Computed values

## double perovskite Ba$_2$MgMoO$_6$
DFT-r2SCAN results
formation enthalpy: -2.9 eV/atom

## MnIrCoSn in #216
SOGGA11 results
formation enthalpy: -0.2 eV/atom